Computed values

compound	space group	case	functional	remark	result
orthorhombic RhMg₂Ca	Cmcm, No. 63	neutral V_Rh center, 32-atom simulation cell	HISS	-	density of states within about 0.4 eV of the Fermi level 0.396 states/eV per atom
rhombohedral NiCoHf₂Si₂	R3m, No. 160	-	HISS	-	density of states within about 0.4 eV of the Fermi level 0.206 states/eV per atom; spin polarisation near the Fermi level -92.17 %; largest spin moment on one atom 1.494 μB
hexagonal Ga₄Au₆Sr	P6̄m2, No. 187	-	HSE12	-	density of states within about 0.4 eV of the Fermi level 0.277 states/eV per atom
tetragonal Au₉MnMg₂	P4/mmm, No. 123	neutral V_Au center (site 1 of 4), 24-atom simulation cell	DFT-PBEsol	doubtful	density of states within about 0.4 eV of the Fermi level 0.341 states/eV per atom
tetragonal Ga₃Pt₄ScLa₂	P4̄m2, No. 115	neutral Ga_Pt center (site 2 of 3), 30-atom simulation cell	DFT-r2SCAN	-	density of states within about 0.4 eV of the Fermi level 0.626 states/eV per atom
ZrAl3	C2/m	neutral H interstitial, 32-atom cell	DFT-PBEsol	doubtful: it relaxed to a cell whose proportions differ from the given one's by over 8%	density of states within about 0.4 eV of the Fermi level 0.263 states/eV per atom
tetragonal AuVTi₂	P4₂/mmc, No. 131	W_Ti center, site fraction 1/16	DFT-r2SCAN	-	density of states within about 0.4 eV of the Fermi level 0.991 states/eV per atom
rhombohedral Hf₈C₄N	R3̄m, No. 166	-	HSE03	-	density of states within about 0.4 eV of the Fermi level 0.294 states/eV per atom
triclinic ordered Sn₀.₄Ge₀.₂Si₀.₄	P1̄, No. 2	Bi_Sn center (next to 1 Ge, 2 Si and 1 Sn), site fraction 1/12	HSE12s	-	density of states within about 0.4 eV of the Fermi level 0.155 states/eV per atom
La4SbTe7	P-4m2	P substituting for Te (site 2 of 5), 1 in 14	DFT-PBEsol	-	density of states within about 0.4 eV of the Fermi level 0.220 states/eV per atom
tetragonal Cr₅CuSe₈	I4̄m2, No. 119	neutral V_Se center (next to 3 Cr and 1 Cu), 28-atom simulation cell	DFT-HSE06	-	density of states within about 0.4 eV of the Fermi level 0.098 states/eV per atom; spin polarisation near the Fermi level 99.12 %; net spin moment of the cell 32 μB; largest spin moment on one atom 3.503 μB
HfSnPt2Se8	C2/m	neutral Hf-on-Pt antisite, 24-atom cell	DFT-r2SCAN	-	density of states within about 0.4 eV of the Fermi level 0.175 states/eV per atom
cubic ZnMoZrHf	F4̄3m, No. 216	neutral Hᵢ center, 32-atom simulation cell	DFT-HSE06	-	density of states within about 0.4 eV of the Fermi level 0.596 states/eV per atom
trigonal Ga₂Pd₃Hf	P3̄m1, No. 164	-	rMS-RPBEl	-	density of states within about 0.4 eV of the Fermi level 0.438 states/eV per atom
CrMn2Ni	P4/mmm	-	DFT-PBEsol	doubtful	density of states within about 0.4 eV of the Fermi level 1.034 states/eV per atom; largest spin moment on one atom 2.474 μB
tetragonal AlSc₂YC	P4/mmm, No. 123	Lu_Y center, site fraction 1/8	DFT-HSE06	doubtful: the average over energy may be far from the value at the Fermi level itself, and can even change the other way	density of states within about 0.4 eV of the Fermi level 0.171 states/eV per atom
monoclinic In₂PtBa	P2₁/m, No. 11	-	TASK	-	density of states within about 0.4 eV of the Fermi level 0.383 states/eV per atom
triclinic BiY₆P₂Te₃	P1̄, No. 2	-	DFT-HSE06	-	density of states within about 0.4 eV of the Fermi level 0.280 states/eV per atom
fcc Ir	Fm3̄m, No. 225	Mo_Ir center, site fraction 1/27	vdW-DF-cx	-	density of states within about 0.4 eV of the Fermi level 0.838 states/eV per atom
Ba3ZrRu2O9	P63/mmc	Ag substituting for Ru, 1 in 4	r2SCAN+rVV10	-	density of states within about 0.4 eV of the Fermi level 0.476 states/eV per atom
rhombohedral Al₃RhHf₂	R3̄m, No. 166	Ge_Al center, dopant: Ge, 16.7%	TPSS	-	density of states within about 0.4 eV of the Fermi level 0.745 states/eV per atom
hexagonal Sn₃Zr₅C	P6₃/mcm, No. 193	-	DFT-HSE06	-	density of states within about 0.4 eV of the Fermi level 0.449 states/eV per atom
tetragonal HfTiCN	P4mm, No. 99	vanadium substitutional on titanium (next to 5 C and 1 N), site fraction 1/12	DFT-HSE06	-	density of states within about 0.4 eV of the Fermi level 0.229 states/eV per atom
Au3In5Sn	P3m1	neutral In vacancy (site 4 of 5), 36-atom cell	DFT-PBEsol	-	density of states within about 0.4 eV of the Fermi level 0.361 states/eV per atom